First-principles data

a-Si₃N₄ slab terminated by NH₂ (4.3 nm⁻²) and NH (4.3 nm⁻²), reaction N-H* + HfCp2Me2 → N-Hf(C5H5)2Me* + CH4 (HfCp2Me2 = bis(cyclopentadienyl)dimethylhafnium) at a full inhibitor layer of acetylacetone (enol) (bound by Hacac + NH2* → C5H7O2* + NH3; 3.4 per nm²), less one molecule per cell,, 1.16 nm² cell
functional: r2SCAN+rVV10
remark: one patch of a glass that a learned potential made; the slab has a lower form
q_B(reacting N, TS) from Bader charge analysis: -1.79 e
q_B(reacting H, TS) from Bader charge analysis: 0.37 e
q_B(reacting Hf, TS) from Bader charge analysis: 2.21 e
q_B(reacting C, TS) from Bader charge analysis: -0.43 e